DFT results

ZnGeTeO6 [P312] by hybrid DFT (HSE06) → mean atomic volume 10.8 Å³/atom
BaIn9Mg3 [C2/m, monoclinic] by DFT (r2SCAN) → mean atomic volume 26.2 Å³/atom